silicon(IV) oxide (SiO₂) [I4₁/amd, no. 141] by non-SCC DFTB (tight binding) -> energy relative to the C2 structure 286.2 meV/atom